diamond cubic silicon (Fd-3m), B$_{\mathrm{Si}}$–Mn$_{\mathrm{i}}$ pair, charge +1, spin 5/2, about C3v symmetry, nucleus: Si with 4 Si at 2.35 to 2.47 Å and 1 Mn at 2.48 Å, 2.48 Å from the atom with the most spin, mean of 3 alike by r2SCAN on HSE06 geometries => net spin on the atom (in its Voronoi cell) 0.089 electrons